{"formula": "Rb3TiOF5", "sg": "I4mm", "xc": "r2SCAN meta-GGA", "F 2p electron count per atom (filled states)": 5.7, "mean energy of the filled fluorine 2p states measured from the valence band edge [eV]": -2.34}
{"formula": "MgInSn2", "sg": "P4/mmm", "xc": "r2SCAN meta-GGA", "Sn 5p electron count per atom (filled states)": 2.7, "occupied Sn 5p band center relative to the Fermi level [eV]": -3.17}
{"formula": "Hf4InAlN2", "sg": "P-6m2", "xc": "r2SCAN meta-GGA", "Hf 5d electron count per atom (filled states)": 2.8, "occupied Hf 5d band center relative to the Fermi level [eV]": -3.04, "In 5s electron count per atom (filled states)": 1.1, "occupied In 5s band center relative to the Fermi level [eV]": -6.00, "In 5p electron count per atom (filled states)": 2.2, "occupied In 5p band center relative to the Fermi level [eV]": -3.23}
{"formula": "BaPdAuSn2", "sg": "P4/nmm", "xc": "r2SCAN meta-GGA", "Ba 5p electron count per atom (filled states)": 6.0, "occupied Ba 5p band center relative to the Fermi level [eV]": -13.70, "Pd 4d electron count per atom (filled states)": 9.4, "occupied Pd 4d band center relative to the Fermi level [eV]": -3.13, "Au 5d electron count per atom (filled states)": 9.7, "occupied Au 5d band center relative to the Fermi level [eV]": -4.94}
{"formula": "Zr6CoCu", "sg": "I4/mmm", "xc": "r2SCAN meta-GGA", "Zr 4d electron count per atom (filled states)": 3.2, "occupied Zr 4d band center relative to the Fermi level [eV]": -1.54, "Co 3d electron count per atom (filled states)": 7.8, "occupied Co 3d band center relative to the Fermi level [eV]": -2.32, "Cu 3d electron count per atom (filled states)": 9.6, "occupied Cu 3d band center relative to the Fermi level [eV]": -3.51}
{"formula": "Ni2RhSb6", "sg": "P-31m", "xc": "r2SCAN meta-GGA", "Ni 3d electron count per atom (filled states)": 8.9, "occupied Ni 3d band center relative to the Fermi level [eV]": -2.45, "Rh 4d electron count per atom (filled states)": 8.4, "occupied Rh 4d band center relative to the Fermi level [eV]": -2.71, "Sb 5s electron count per atom (filled states)": 1.7, "occupied Sb 5s band center relative to the Fermi level [eV]": -9.32}
{"formula": "KAgZrTe3", "sg": "P2_1/m", "xc": "r2SCAN+rVV10", "K 3p electron count per atom (filled states)": 6.0, "mean energy of the filled potassium 3p states measured from the valence band edge [eV]": -14.44, "Ag 4d electron count per atom (filled states)": 9.9, "mean energy of the filled silver 4d states measured from the valence band edge [eV]": -4.70, "Zr 4d electron count per atom (filled states)": 2.8, "mean energy of the filled zirconium 4d states measured from the valence band edge [eV]": -2.83}
{"formula": "Ca2NiIr3", "sg": "R-3m", "xc": "r2SCAN meta-GGA", "Ni 3d electron count per atom (filled states)": 8.9, "occupied Ni 3d band center relative to the Fermi level [eV]": -1.69, "Ir 5d electron count per atom (filled states)": 8.2, "occupied Ir 5d band center relative to the Fermi level [eV]": -2.78}
{"formula": "Ge2AsTe4", "sg": "C2/m", "xc": "r2SCAN+rVV10", "As 4p electron count per atom (filled states)": 3.0, "occupied As 4p band center relative to the Fermi level [eV]": -4.19, "Te 5s electron count per atom (filled states)": 1.8, "occupied Te 5s band center relative to the Fermi level [eV]": -11.12, "Te 5p electron count per atom (filled states)": 4.1, "occupied Te 5p band center relative to the Fermi level [eV]": -2.74}
{"formula": "Zr3Co2RuGa3", "sg": "P-62m", "xc": "r2SCAN meta-GGA", "Zr 4d electron count per atom (filled states)": 3.1, "occupied Zr 4d band center relative to the Fermi level [eV]": -2.24, "Co 3d electron count per atom (filled states)": 7.8, "occupied Co 3d band center relative to the Fermi level [eV]": -1.91, "Ru 4d electron count per atom (filled states)": 7.4, "occupied Ru 4d band center relative to the Fermi level [eV]": -2.32}
{"formula": "Hf4RhAl", "sg": "I422", "xc": "r2SCAN meta-GGA", "Hf 5d electron count per atom (filled states)": 3.0, "occupied Hf 5d band center relative to the Fermi level [eV]": -1.59, "Rh 4d electron count per atom (filled states)": 8.3, "occupied Rh 4d band center relative to the Fermi level [eV]": -3.17, "Al 3p electron count per atom (filled states)": 2.5, "occupied Al 3p band center relative to the Fermi level [eV]": -2.57}
{"formula": "Ni5P6TeO24", "sg": "R3", "xc": "r2SCAN+U", "Te 5p electron count per atom (filled states)": 1.3, "mean energy of the filled tellurium 5p states measured from the valence band edge [eV]": -8.40, "O 2p electron count per atom (filled states)": 5.0, "mean energy of the filled oxygen 2p states measured from the valence band edge [eV]": -3.35}
{"formula": "NbCoZn", "sg": "P-62m", "xc": "r2SCAN meta-GGA", "Nb 4d electron count per atom (filled states)": 4.6, "occupied Nb 4d band center relative to the Fermi level [eV]": -2.46, "Co 3d electron count per atom (filled states)": 7.9, "occupied Co 3d band center relative to the Fermi level [eV]": -2.12, "Zn 3d electron count per atom (filled states)": 9.9, "occupied Zn 3d band center relative to the Fermi level [eV]": -7.30}
{"formula": "BaLaMgSbO6", "sg": "F-43m", "xc": "r2SCAN meta-GGA", "Sb 5s electron count per atom (filled states)": 0.6, "mean energy of the filled antimony 5s states measured from the valence band edge [eV]": -7.50, "Sb 5p electron count per atom (filled states)": 1.0, "mean energy of the filled antimony 5p states measured from the valence band edge [eV]": -4.32, "O 2p electron count per atom (filled states)": 5.2, "mean energy of the filled oxygen 2p states measured from the valence band edge [eV]": -1.87}
{"formula": "GdMoO4F", "sg": "P21/c", "xc": "r2SCAN meta-GGA", "Gd 5d electron count per atom (filled states)": 1.0, "mean energy of the filled gadolinium 5d states measured from the valence band edge [eV]": -2.84, "Gd 4f electron count per atom (filled states)": 7.0, "mean energy of the filled gadolinium 4f states measured from the valence band edge [eV]": -1.81, "Mo 4d electron count per atom (filled states)": 3.4, "mean energy of the filled molybdenum 4d states measured from the valence band edge [eV]": -3.59}
{"formula": "Ca2Co2B2P4O16(OH)2·4H2O", "sg": "P-1", "xc": "r2SCAN+U", "P 3p electron count per atom (filled states)": 1.1, "mean energy of the filled phosphorus 3p states measured from the valence band edge [eV]": -5.88, "O 2p electron count per atom (filled states)": 5.1, "mean energy of the filled oxygen 2p states measured from the valence band edge [eV]": -3.81}